Calculated properties

## reaction Ru(Me-amd)(CO)2* → Ru(CO)2* + Me-amd* on Ru(0001), Me-amd: N,N'-dimethylacetamidinate
r²SCAN+rVV10//rev-vdW-DF2 results
remark: the same calculation in rev-vdW-DF2 missed its lab check; DFT didn't follow the whole path
activation barrier from the adsorbed reactant: 1.19 eV